We ran DFT-PBEsol on the (010) surface of LiSnBr3 (P21/m) (4.3 Å film) and found that its calculated lowest direct bandgap is 3.341 eV.
When a (11-20) thin film of Sr2AsI (ca. 9 Å thick, in the ordered crystal's own setting, outermost As sites occupied by P) is calculated with DFT-HSE06, the calculated lowest direct bandgap is 1.830 eV.
When CsClF (I4/mmm, tetragonal) is calculated with HISS, the calculated lowest direct bandgap is 5.891 eV.
We ran DFT-HSE06 on the (100) surface of MgHg2Zn2Te5 (I-4m2) (6.7 Å film) and found that its calculated lowest direct bandgap is 1.662 eV.